{"formula": "SrCeCu2O4", "sg": "P2/m", "case": "temperature: 300, grain: 50", "xc": "HSE06 hybrid DFT", "κ_ph at 300 K along the most thermally conductive direction, from the BTE at the HSE06 level [W m⁻¹ K⁻¹]": 17.88, "direction-averaged LTC in the isotopically pure limit at 300 K (phonon BTE at the HSE06 level) [W m⁻¹ K⁻¹]": 12.28, "HSE06-BTE ratio of four-phonon to total scattering for heat-conducting modes at T = 300 K [%]": 7.5, "phonon mean free path at 50% cumulative lattice thermal conductivity at 300 K (BTE, HSE06) [nm]": 101.9, "lattice thermal conductivity along the a axis at 300 K from the Boltzmann transport equation with HSE06 [W m⁻¹ K⁻¹]": 9.00, "HSE06-BTE κ_l ∥ b at 300 K [W m⁻¹ K⁻¹]": 9.63}
{"formula": "SbAsTe₃", "sg": "C2/m", "xc": "r²SCAN+rVV10", "maximum directional lattice thermal conductivity at 300 K from the Boltzmann transport equation with r2SCAN [W m⁻¹ K⁻¹]": 1.77}
{"formula": "L10 FeNi", "sg": "P4/mmm", "case": "(201) surface", "xc": "r2SCAN meta-GGA", "E_surf [J m⁻²]": 2.56}
{"formula": "Li₄IrGa₂", "sg": "R-3m", "xc": "r2SCAN meta-GGA", "density [g/cm³]": 5.83, "E_hull (compound itself excluded from the hull) [meV/atom]": 18, "cohesion energy [eV atom⁻¹]": 3.11, "density of states at the Fermi level [per eV per atom]": 0.35}
{"formula": "SrPbLa₂Ni₂Ru₂O₁₂", "sg": "P1", "xc": "r2SCAN meta-GGA", "density [g/cm³]": 7.40, "E_hull (compound itself excluded from the hull) [meV/atom]": 6, "cohesion energy [eV atom⁻¹]": 5.51}
{"formula": "LiMgMn₂GeAs", "sg": "Pmm2", "xc": "r²SCAN+DMFT at 600 K with no U on the anions and a fixed double counting, paramagnetic, from the conductivity under 0.5 eV", "remark": "as a metal, which may be false", "ħω_p (DMFT, σ(ω) integrated from 0 to 0.5 eV) [eV]": 1.84}
{"formula": "Sr₃ScAs₃", "sg": "Cmce", "xc": "r2SCAN meta-GGA", "computed band gap E_g [eV]": 1.55}
{"formula": "Cs2Mg2(SO4)3", "sg": "P213", "xc": "HSE06 hybrid DFT", "remark": "without LO-TO splitting", "highest Γ-point phonon frequency [cm-1]": 1244}